DFT results

Crystal & Case & Functional & Remark & Result \\
\hline
two-step thermal ALD of Ru on Ru(0001), with a Ru(C5H4Et)2 dose followed by an O$_2$ dose & doses: 10 Pa for 2 s then 100 Pa for 10 s, with 5 s purges & a mean-field microkinetic model on RPBE//rev-vdW-DF2 (worse than guessing on published processes) & this model missed its lab check; the model has no sink for the precursor's carbon, so any that stays limits growth; etching; that may be false, as this functional puts deposition too far uphill; etching may be this functional's error & net Ru growth per cycle (400 °C) -1.2 atoms/nm² \\
thermal ALD of RuSi on Ru/Si-terminated CsCl-type RuSi(110) from RuF5, then SiH3CH3 & doses: 10 Pa for 2 s then 100 Pa for 10 s, with 5 s purges & a mean-field microkinetic model on r²SCAN+rVV10//rev-vdW-DF2 (worse than guessing on published processes) & this model missed its lab check; some by-products' volatility is assumed; saturation is unsure, as dense layers rebuild the surface; no growth of RuSi, with solid C favoured; that may be false, as this functional puts deposition too far uphill; the amount may depend on the film's assumed reach; a gap in growth may be false, as a full layer can jam in the model & net Ru growth per cycle (300 °C) 0.059 atoms/nm²; net Si growth per cycle (300 °C) 0.083 atoms/nm² \\